According to PBEsol, ω-Ti (+1.5% strain along [0001], no Poisson relaxation) has a density of states within about 0.2 eV of the Fermi level of 0.997 states/eV per atom, a mean Fermi velocity of 2.384 10⁵ m/s, an energy relative to the unstrained cell of 2.919 meV/atom and a uniaxial stress, positive in tension of 3.750 GPa.
At the LDA level, RuTi₃ (Immm) (biaxially strained by -1% in the (001) plane) shows a density of states within about 0.2 eV of the Fermi level of 1.138 states/eV per atom and a mean Fermi velocity of 2.669 10⁵ m/s.
According to HISS, Ir₄Nb (I4/m) has a density of states within about 0.2 eV of the Fermi level of 0.507 states/eV per atom, a shear modulus (Hill average) of 209.3 GPa, a Young's modulus (Hill average) of 527.2 GPa, an elastic constant C11 of 620.3 GPa, an elastic constant C12 of 210.4 GPa and an elastic constant C13 of 266.0 GPa.
According to HSE06, WTa (Cmm2) has a density of states within about 0.2 eV of the Fermi level of 0.625 states/eV per atom.